{"formula": "In-Zn-O in the amorphous phase (In:Zn at. ratio 1:2)", "case": "Zn atom (bonded to 4 O; 2.34 Å from the defect) at interstitial H (charge +1; as a hydroxyl; nearest metals Zn at 2.3 Å, Zn at 2.4 Å, In at 2.5 Å, Zn at 2.5 Å and Zn at 2.6 Å)", "xc": "HSE06 on r²SCAN geometries", "remark": "such values missed their lab check; a learned potential made the glass", "⁶⁷Zn NQCC (C_Q) [MHz]": -13.6}
{"formula": "In-Zn-O in the amorphous phase (In:Zn at. ratio 2:1)", "case": "Zn atom (bonded to 4 O at 1.87 to 2.14 Å), defect-free, quenched sample 3", "xc": "LAK on r²SCAN geometries", "remark": "such values missed their lab check; a learned potential made the glass", "⁶⁷Zn NQCC (C_Q) [MHz]": 28.6}